Simulation summary

Compound & Space group & Case & Functional & Result \\
\hline
Cu6HgTi2Se8 & P-4m2 & - & HSE06 hybrid DFT & volume 22.7 Å³/atom \\
InSnTaO$_6$ & P4$_2$nm, #102 & - & r2SCAN meta-GGA & electronic permittivity by r2SCAN 4.47 \\
SrSc$_2$O$_4$ & Cmcm, #63 & - & HSE06 hybrid DFT & lattice thermal conductivity in HSE06 at 300 K in the best direction 10.72 W/(m K) \\
MgCN$_2$ & R$\bar{3}$m, #166 & temperature: 300 & r2SCAN meta-GGA & lattice thermal conductivity along c at 300 K by the Boltzmann equation in r2SCAN 28.41 W/(m K) \\
CaLaAg$_2$O$_4$ & P4/mmm, #123 & - & r2SCAN meta-GGA & density 6.61 g/cm³; energy above competing phases 206 meV/atom; cohesive energy 4.75 eV/atom; states at Fermi level 0.11 per eV per atom \\
BaSrScTaO6 & F-43m & - & r2SCAN meta-GGA & formation energy -3.49 eV/atom \\
Ag$_2$Zn$_2$ThSiO$_4$(AsO$_4$)$_2$ & I4$_1$/acd, #142 & - & HSE06 hybrid DFT & computed band gap 3.36 eV \\
ZnAlON & Pmc21 & - & r2SCAN meta-GGA & density 4.61 g/cm³; energy above competing phases -10 meV/atom; cohesive energy 4.87 eV/atom \\
GeS & Cmc2$_1$, #36 & - & a fit to the RPA's screening (on r²SCAN's bands) & inverse range of the screening 1.25 Å⁻¹ \\
Sr$_3$Ca$_2$ZrIr & P4/nmm, #129 & wavelength: 633, thickness: 10 & DFT (PBEsol) & mean absorption of a small sphere in water from 400 to 700 nm 42.2 μm² per μm³; mean absorption of a small sphere in water from 700 to 1350 nm 7.9 μm² per μm³; mean ε2 of the transitions between bands from 800 to 2500 nm 28.4 \\
pyrite-type CdSe$_2$ & - & (201) surface & r2SCAN meta-GGA & surface energy 0.41 J/m2 \\
Cs$_2$CaSnCl$_6$ & P4, #75 & - & r²SCAN+rVV10 & computed band gap 2.86 eV \\
YNbB$_4$ & P6/mmm, #191 & (10$\bar{1}$2) surface & r2SCAN meta-GGA & surface energy 2.47 J/m2 \\
Bi$_{14}$O$_{20}$(SO$_4$) & Cm, #8 & - & HSE06 hybrid DFT & formation energy -1.18 eV/atom \\
Ca$_5$Zn$_4$V$_6$O$_{24}$ & I4$_1$22, #98 & - & r²SCAN+U & formation energy -2.64 eV/atom \\
SrNd$_2$B$_{15}$H$_2$ & I4/mmm, #139 & - & r2SCAN meta-GGA & width of the clear window above the lowest plasmon 0.00 eV; width of the hyperbolic range of photon energy 0.00 eV; chroma C* 18; lightness L* 44; redness a* -2; yellowness b* -18 \\